DFT results

With rVV10, we obtain for ordered Sc0.25In0.25Al0.5N in P-42m, no. 111 an average electron effective mass of 0.27 m₀.
Calculations on BiGe2LiO6 in P4/mmm, no. 123 with r2SCAN meta-GGA yield an average electron effective mass of 0.24 m₀.
Calculations on K2TaSbO6 in P4/mmm (+1% uniaxial strain along [110]) with r2SCAN meta-GGA yield an average electron effective mass of 0.25 m₀.
With PBE+D3(BJ), we obtain for MgO2Sn in P4mm, no. 99 (external pressure of 4 GPa) an average electron effective mass of 0.44 m₀.
Calculations on BiSbTe3 in Pmc21, no. 26 with DFT (PBE) yield an average electron effective mass of 0.24 m₀.
With MS2, we obtain for Sc2InGaO6 in R3 an average electron effective mass of 0.41 m₀.
Calculations on cubic perovskite cesium cadmium fluoride in Pm-3m, no. 221 (+3% equibiaxial strain in (111), other strain components zero) with DFT (PBE) yield an average electron effective mass of 0.42 m₀.
With DFT (PBEsol), we obtain for InN5Sc2Y2 in R3m, no. 160 (-1.5% strain applied along the [0001] axis) an average electron effective mass of 0.34 m₀.
Calculations on ordered Ge1.5Si1.5N4 in Pm, no. 6 ((001) biaxial strain, ε = -2%) with PBE+D3(BJ) yield an average electron effective mass of 0.38 m₀.
Calculations on Pb5S2Se3 in R-3m (+1.5% uniaxial strain along [11-20]) with DFT (PBE) (remark: doubtful) yield an average electron effective mass of 0.14 m₀.
With DFT-LDA, we obtain for ZrTiO4 in P21 (+1.5% uniaxial strain along [010]) (remark: doubtful) an average electron effective mass of 1.77 m₀.
With r2SCAN meta-GGA, we obtain for a 2D form of ordered WS0.5Se1.5 (+1.6% in-plane uniaxial strain perpendicular to the shortest lattice vector) an average electron effective mass of 0.31 m₀.
Calculations on a 2D form of gallium(II) sulfide (GaS) with r2SCAN meta-GGA yield an average electron effective mass of 0.51 m₀.
Calculations on scandium oxide (Sc2O3) in C2/m, no. 12 (-1.2% strain applied along the [001] axis) with r2SCAN meta-GGA yield an average electron effective mass of 2.80 m₀.
With GLLB-SC, we obtain for Al4P2AsSb in Pmm2 (at 3 GPa) an average electron effective mass of 0.28 m₀.
Calculations on ordered GeS0.375Se0.5Te0.125 in Pm, no. 6 ([001], [010] shear strain component = +3%) with rev-vdW-DF2 yield an average electron effective mass of 0.24 m₀.